Mo (Im3̄m), Al-Cl complex formed by replacing two Mo atoms with one Al and one Cl, 108-site supercell by PBEsol on rescaled r2SCAN geometries (remark: the same calculation in r2SCAN missed its lab check on indium's pairs in Cu and Ag; may not be converged with the k-mesh) => E_b of the most stable configuration found (E_b > 0 for attraction) 0.036 eV
Ru (P6₃/mmc), pair of off-center substitutional Cl atoms on Ru sites, 96-site supercell by DFT (r2SCAN) (remark: this method missed its lab check on indium's pairs in Cu and Ag; may include binding to the vacancy beside Cl; the two sharing one site, which wasn't tried, may be lower) => E_b of the most stable configuration found (E_b > 0 for attraction) 1.209 eV
NiSi (Pnma), Pt on one Ni site paired with C displaced from the center of a second, vacant Ni site, MnP type structure, 96-site supercell, 3.47 Å apart, on lattice sites 3.34 Å apart, sharing 1 host neighbour, C beside 4 Si and 1 Ni by RPBE on rescaled r2SCAN geometries (remark: not checked against measurements; may include binding to the vacancy beside C; the interaction reaches far, so further shells and periodic images may matter) => E_b (positive if bound) 0.099 eV
RuAl (Pm-3m), F-O pair (F off-centre on a vacant Ru site and interstitial O), CsCl type structure, 108-site supercell, 5.41 Å apart, sharing no host neighbours, F beside 2 Al, O beside 2 Al and 1 Ru by DFT (r2SCAN) (remark: not checked against measurements; may include binding to the vacancy beside F) => E_b (positive if bound) -0.015 eV